DFT results

With DFT (PBEsol), we obtain for GaTa in P6_3/mmc an avg. Fermi velocity vF of 3.805 10⁵ m/s.
Calculations on rock-salt tin arsenide in Fm-3m with DFT (PBE) yield an avg. Fermi velocity vF of 13.90 10⁵ m/s.
With rev-vdW-DF2, we obtain for TaWC2 in R-3m (+1.2% uniaxial strain along [1-100]) an avg. Fermi velocity vF of 7.257 10⁵ m/s.
With DFT (PBE), we obtain for hafnium nitride in P6_3/mmc (+2.4% uniaxial strain along [0001]) (remark: doubtful) an avg. Fermi velocity vF of 5.060 10⁵ m/s.
Calculations on AuAgSn in R3m with LDA (VWN) (remark: doubtful) yield an avg. Fermi velocity vF of 9.081 10⁵ m/s.
With PW91, we obtain for L12 Pt3Pb in Pm-3m (remark: doubtful) an avg. Fermi velocity vF of 2.892 10⁵ m/s.
With DFT (PBE), we obtain for CdCoO2 in R3m (remark: not the ground state) an avg. Fermi velocity vF of 1.421 10⁵ m/s and a largest atomic spin magnetic moment of 2.546 Bohr magnetons.
Calculations on NiAl2 in P-3m1 (+0.5% biaxial strain in the (0001) plane) with DFT-LDA (remark: doubtful) yield an avg. Fermi velocity vF of 5.797 10⁵ m/s.
Calculations on AgInO in P4/mmm (at 2.5 GPa) with DFT (PBE) yield an avg. Fermi velocity vF of 4.778 10⁵ m/s.
With DFT (PBEsol), we obtain for titanium monosulfide in P-6m2 (-2% uniaxial strain along [0001]) an avg. Fermi velocity vF of 2.287 10⁵ m/s, an energy difference ΔE with respect to the unstrained lattice of 5.655 meV atom⁻¹ and a σ_uniaxial (tensile > 0) of -6.179 GPa.
With DFT (PBEsol), we obtain for InAlNSb in P3m1 (+4.5% shear strain between [11-20] and [1-100]) (remark: doubtful) an avg. Fermi velocity vF of 4.411 10⁵ m/s and an energy difference ΔE with respect to the unstrained lattice of 1.676 meV atom⁻¹.
Calculations on zirconium nitride in P6_3/mmc (+1.5% biaxial strain in the (10-10) plane) with revPBE (remark: doubtful) yield an avg. Fermi velocity vF of 4.489 10⁵ m/s.
With DFT (PBE), we obtain for tantalum carbide in P6_3/mmc (remark: doubtful) an avg. Fermi velocity vF of 6.003 10⁵ m/s.
With LAK, we obtain for PbSiCO in P3m1 (remark: doubtful) an avg. Fermi velocity vF of 2.108 10⁵ m/s.
With DFT-LDA, we obtain for GdBi in Fm-3m (-0.8% biaxial strain in the (111) plane) an avg. Fermi velocity vF of 7.222 10⁵ m/s and a largest atomic spin magnetic moment of 7.039 Bohr magnetons.
With SCAN, we obtain for indium arsenide in P4/mmm (on the lattice of InSb) (remark: doubtful) an avg. Fermi velocity vF of 10.79 10⁵ m/s.
Calculations on Cu3Au-type Ni3Mn with revTPSS (remark: doubtful) yield an avg. Fermi velocity vF of 2.754 10⁵ m/s.
With r2SCAN meta-GGA, we obtain for MoSiC2 in P3m1 (+2% biaxial strain in the (10-10) plane) an avg. Fermi velocity vF of 3.638 10⁵ m/s, an energy difference ΔE with respect to the unstrained lattice of 12.92 meV atom⁻¹ and a ⟨σ∥⟩ (tension positive) of 8.640 GPa.
Calculations on SnCdS2 in P4mm (at 1 GPa) with rev-vdW-DF2 yield an avg. Fermi velocity vF of 3.838 10⁵ m/s.
With DFT (PBE), we obtain for full-Heusler Co2FeGe an avg. Fermi velocity vF of 2.881 10⁵ m/s, a largest atomic spin magnetic moment of 2.859 Bohr magnetons, a polarization-averaged intraband plasma energy of 5.738 eV and a direction-averaged ρλ of 9.931 10⁻¹⁶ Ω m².
Calculations on simple cubic bismuth in Pm-3m with r2SCAN meta-GGA (remark: doubtful) yield an avg. Fermi velocity vF of 17.14 10⁵ m/s.
Calculations on cadmium selenide in Fm-3m with DFT (PBEsol) yield an avg. Fermi velocity vF of 4.454 10⁵ m/s, a Voigt–Reuss–Hill shear modulus of 30.55 GPa, a polycrystalline Young's modulus (Hill) of 80.31 GPa, an elastic stiffness constant C11 of 125.8 GPa, an elastic stiffness constant C12 of 45.26 GPa and an elastic stiffness constant C44 of 25.36 GPa. Experimentally, CdSe (P63mc) has a shear modulus of 15.3 GPa and a Young's modulus of 42 GPa.
With DFT (PBEsol), we obtain for Ni3Fe in Fm-3m an avg. Fermi velocity vF of 2.427 10⁵ m/s and a largest atomic spin magnetic moment of 2.854 Bohr magnetons. As measured, Ni3Fe (Cu3Au type, Pm-3m) has an ordered moment of 2.99 μB (for Fe, ordered state).
Calculations on AuZn3 in R-3m with DFT (PBEsol) (remark: doubtful) yield an avg. Fermi velocity vF of 10.81 10⁵ m/s.
Calculations on Sn2GeC in P3m1 with DFT (PBE) yield an avg. Fermi velocity vF of 4.024 10⁵ m/s.
With r2SCAN meta-GGA, we obtain for hcp lanthanum (remark: doubtful) an avg. Fermi velocity vF of 3.065 10⁵ m/s.
With PBE+D3(BJ), we obtain for copper(II) chloride in P4/mmm an avg. Fermi velocity vF of 4.180 10⁵ m/s.
Calculations on PdIn in P-3m1 with DFT (PBEsol) (remark: doubtful) yield an avg. Fermi velocity vF of 5.838 10⁵ m/s.
With revPBE, we obtain for hcp magnesium in P6_3/mmc (started as hcp) (remark: doubtful) an avg. Fermi velocity vF of 9.086 10⁵ m/s.
Calculations on IrRhCo2 in P2/m with DFT (PBEsol) (remark: doubtful) yield an avg. Fermi velocity vF of 2.309 10⁵ m/s.
Calculations on Ni3Si in Pm-3m with DFT (PBE) yield an avg. Fermi velocity vF of 1.632 10⁵ m/s, a Voigt–Reuss–Hill shear modulus of 105.0 GPa, a polycrystalline Young's modulus (Hill) of 270.4 GPa, an elastic stiffness constant C11 of 313.5 GPa, an elastic stiffness constant C12 of 161.3 GPa and an elastic stiffness constant C44 of 130.3 GPa. Experiment gives it a Young's modulus of 139.3 GPa.
Calculations on Fe3Al in Fm-3m (at 2.5 GPa) with DFT (PBEsol) yield an avg. Fermi velocity vF of 2.356 10⁵ m/s and a largest atomic spin magnetic moment of 2.286 Bohr magnetons. As measured, Fe3Al (ordered bcc, Fm-3m) at ambient pressure has an ordered moment of 2.14 μB (for Fe, Fe site with eight Fe neighbours).